DFT results

Mo(NH<sub>2</sub>)Cl<sub>3</sub>* → Mo(NH<sub>2</sub>)Cl<sub>2</sub>* + Cl* on the Mo/N-terminated β-Mo<sub>2</sub>N(001) surface was studied in rev-vdW-DF2, where its Mo-Cl distance in the transition state (breaking bond) equals 2.94 Å, its magnitude of the transition state's imaginary frequency (rigid slab) equals 104 cm-1, its net Bader charge on the adsorbate in the transition state equals -1.32 e and its zero-point correction to the forward barrier equals -0.02 eV.